Simulation summary

At the r²SCAN shifted to the HSE06 gap level, CdSeO4 (cadmium selenate) in Pmn21, #31 shows an a-axis refractive index at 589 nm of 1.82, a refractive index along the b axis at 589 nm of 1.85 and an index of refraction for c-polarized light (589 nm) of 1.86.
At the r²SCAN+rVV10 shifted to the HSE06 gap level, B2F4 (diboron tetrafluoride) in P21/c, #14 shows a principal refractive index at 589 nm (axis inclined 51° to c) of 1.40, a refractive index along the b axis at 589 nm of 1.40 and a refractive index for 589 nm light polarised at an angle of 24° to the a-axis of 1.45.
According to r²SCAN+rVV10 shifted to the HSE06 gap, strontium silver bromide (Sr3Ag2Br8) in C2/m, #12 has a refractive index along a* (λ = 589 nm) of 1.83, an index of refraction for c-polarized light (589 nm) of 1.86 and a refractive index along the b axis at 589 nm of 1.87.
At the r²SCAN shifted to the HSE06 gap + spin-orbit coupling level, calcium magnesium iodide (CaMg2I6) in C2/m, #12 shows a refractive index for 589 nm light polarised at an angle of 32° to the a-axis of 2.05, a refractive index along the b axis at 589 nm of 2.09 and a principal refractive index at 589 nm (axis inclined 47° to c) of 2.09.
At the r²SCAN+rVV10 shifted to the HSE06 gap level, BaAs in P-6m2 shows a n_⊥c (λ = 589 nm) of 2.84 and an index of refraction for c-polarized light (589 nm) of 3.64.
At the r²SCAN shifted to the HSE06 gap level, AgAlSe2 (silver aluminum selenide) in P3m1, #156 shows a n_⊥c (λ = 589 nm) of 3.13 and an index of refraction for c-polarized light (589 nm) of 3.22. Experimentally, AgAlSe2 (chalcopyrite, I-42d) has a refractive index of 2.47.
At the r²SCAN+rVV10 shifted to the HSE06 gap level, MnAs2Te4 in C2/m, #12 shows a refractive index along the b axis at 589 nm of 5.48, a n (λ = 589 nm, E nearly ⊥ ab) of 4.39 and a refractive index for 589 nm light polarised at an angle of 7° to the a-axis of 5.60.
At the r²SCAN+rVV10 shifted to the HSE06 gap level, Rb5AgPoO2 in P4/mmm, #123 shows a n_⊥c (λ = 589 nm) of 1.94 and an index of refraction for c-polarized light (589 nm) of 2.06.
According to r²SCAN+rVV10 shifted to the HSE06 gap, rubidium lithium thorium selenide (RbLiThSe3) in Cmcm, #63 has an a-axis refractive index at 589 nm of 2.52, a refractive index along the b axis at 589 nm of 2.29 and an index of refraction for c-polarized light (589 nm) of 2.45.
According to r²SCAN+rVV10 shifted to the HSE06 gap, yttrium scandium selenide (YScSe3) in Imm2, #44 has an a-axis refractive index at 589 nm of 3.13, a refractive index along the b axis at 589 nm of 2.98 and an index of refraction for c-polarized light (589 nm) of 2.98.
At the r²SCAN shifted to the HSE06 gap level, TlSeO3 in P21/c, #14 shows a refractive index along the b axis at 589 nm of 2.12, a refractive index for 589 nm light polarised at an angle of 60° to the a-axis of 2.19 and a principal refractive index at 589 nm (axis inclined 27° to c) of 2.25.
According to r²SCAN+U+rVV10 shifted to the HSE06 gap, neptunium titanium chloride (NpTiCl6) in C2/m, #12 has a refractive index along the b axis at 589 nm of 1.87, a principal refractive index at 589 nm (axis inclined 34° to c) of 2.29 and a refractive index for 589 nm light polarised at an angle of 51° to the a-axis of 2.77.